First-principles data

DFT (r2SCAN) run on (21-31) twin boundary in hcp ruthenium containing tin impurities, substituting for Ru, 3.21 solute atoms per nm² finished: shortest Sn-Ru distance = 2.61 Å, Bader charge of the Sn solute = 0.59 e, expansion normal to the boundary, relative to the clean one = 0.19 Å